| formula | symmetry | system | method | remark | result |
|---|---|---|---|---|---|
| Cu3Zn | Pm-3m, cubic | (1 1 1)-oriented surface, 6.3 Å thick film | LDA (VWN) | doubtful: the k-mesh, or the interpolation on it, may be too coarse | density of states within about 0.2 eV of the Fermi level 0.385 states/eV per atom |
| CoNi3Rh12 | P4/mmm, tetragonal | - | PBEsol | - | bulk modulus 267 GPa |
| AsScSe | Pnma, orthorhombic | (0 0 1)-oriented surface, 13.6 Å thick film | TASK | - | ionization energy 4.69 eV |
| Ag3Cu | P4/nmm, tetragonal | (1 0 0)-oriented surface, 4.3 Å thick film | PET-OMAD-S (machine-learned potential) | - | surface energy 1.38 J/m2 |
| Ba2ZnBiSb | Cmc21 | - | PET-OMat-S (machine-learned potential) | - | shear modulus (Hill average) 14.61 GPa; Young's modulus (Hill average) 37.46 GPa; highest zone-centre vibration of the computed cell 132.9 cm⁻¹; energy of mixing from Ba2ZnBi2 and Ba2ZnSb2 in the Cmc21 structure -1.439 meV/atom; Poisson's ratio (Hill average) 0.282; longitudinal speed of sound in a polycrystal 2.881 km/s |
| Pb2CoTeO6 | C2/m | neutral O vacancy (site 2 of 2), 30-atom cell, from the pure elements | r2SCAN+rVV10 | - | formation energy 2.58 eV |
| Co2Cu8Ni3Pt | C2, monoclinic | - | PBEsol | - | density 10.47 g/cm³; mean distance to the nearest neighbour 2.449 Å; lattice constant a 4.390 Å; lattice constant b 17.53 Å; lattice constant c 4.389 Å; β of the conventional cell 110.4 ° |
| CrNaSe2 | R3m, rhombohedral | (11-20)-oriented surface, 9.3 Å thick film | rMS-RPBEl | - | net magnetic moment 0.75 μB/atom |
| Pt3S2Se6V | Pm, monoclinic | isolated sheet, 1L | LDA | - | ionization energy 5.26 eV |
| CdMgS2 | P-4m2, tetragonal | - | BLYP | - | calculated widest gap near the Fermi level 1.847 eV; calculated gap between filled and empty levels 1.847 eV |
| PbSSeSn | P2/m, monoclinic | Sn_S⁰ defect, calculated in a cell of 32 atoms | r²SCAN | - | mean outward shift of the defect site's first shell of neighbours 0.028 Å; largest shift of a host atom 0.236 Å |
| CaFAt | - | sheet | HSE06 | - | calculated widest gap near the Fermi level 4.135 eV; calculated gap between filled and empty levels 4.135 eV |
| AlCuNiZr | P-6m2, hexagonal | Hf_Zr defect (8-fold site), 1 out of 8 | r2SCAN+SOC | - | density of states within about 0.4 eV of the Fermi level 0.518 states/eV per atom |
| Al2InMnS8Zn2 | C2/m, monoclinic | - | PBEsol | - | formation energy -0.84 eV/atom |
| Nb2MoSi | P42/mmc | - | PET-OMat-S (machine-learned potential) | - | volume 16.1 Å³/atom |
| Ba4PtAg2 | C2/m | - | MACE-MPA-0 (machine-learned potential) | - | formation energy -0.41 eV/atom |
| Cd4AlZn7S12 | P3m1 | middle pair | r2SCAN+D3(BJ) | doubtful: the reference from which the result counts may be unsound | interaction energy of the pair (negative for attraction) 0.097 eV |
| AgScZn2 | Fm-3m, cubic | (1 1 0)-oriented surface, 9.0 Å thick film | r²SCAN | - | surface energy 1.24 J/m2 |
| Co4PdZr | F-43m, cubic | C_i⁰ defect, calculated in a cell of 24 atoms | r2SCAN+rVV10 | - | density of states within about 0.4 eV of the Fermi level 0.857 states/eV per atom; spin polarisation near the Fermi level -52.96 %; net spin moment of the cell 24.62 μB; largest spin moment on one atom 1.914 μB |
| LaCoRhPt3 | Imma | - | r²SCAN | not the ground state | bulk modulus 167 GPa |
| IrNi | I4_1/amd, tetragonal | - | PBEsol | - | elastic Debye temperature 424.8 K |
| GeSi | R3, rhombohedral | v_Ge⁰ defect (site 1 of 4), calculated in a cell of 48 atoms | PBEsol | - | calculated gap between filled and empty levels 0.000 eV |
| Zr8C3N2 | C2/m | (110) surface, 16.7 Å film | HISS | - | calculated band gap 0.00 eV |
| Rh3Co4 | R3m | - | MACE-MPA-0 (machine-learned potential) | - | formation energy 0.09 eV/atom |
| AuCaLaZn | F-43m, cubic | (1 1 0)-oriented surface, 10.3 Å thick film | PBEsol | - | surface energy 0.83 J/m2 |
| Heusler Co2FeGe | Fm-3m, cubic | Bi_Co defect, 1 out of 16 | GAM | - | density of states within about 0.4 eV of the Fermi level 0.758 states/eV per atom; spin polarisation near the Fermi level -59.65 %; net spin moment of the cell 46 μB; largest spin moment on one atom 3.048 μB |
| Bi9La2Sr | P4/mmm, tetragonal | La_i⁰ defect, calculated in a cell of 24 atoms | EV93 | doubtful | density of states within about 0.4 eV of the Fermi level 0.486 states/eV per atom |
| Ga2Ge3O15Sc4 | Cc, monoclinic | - | OFR2 | doubtful: it includes the strain energy of another functional's geometry | energy of mixing from Sc2GeO5 and Ga2GeO5 in the C2/c structure 15.38 meV/atom |
| RbSbSr | P4/nmm, tetragonal | - | r²SCAN | - | mean electron effective mass 0.25 m_e |
| FGaS | - | v_Ga⁰ defect in a sheet, calculated in a cell of 48 atoms | r²SCAN | - | calculated gap between filled and empty levels 1.005 eV |
| Bi2Ca3O2Sr2 | P-4m2, tetragonal | - | PBEsol | - | formation energy -1.81 eV/atom |
| Ag6In4Sr | P3, trigonal | - | r2SCAN+SOC | - | density of states within about 0.4 eV of the Fermi level 0.371 states/eV per atom |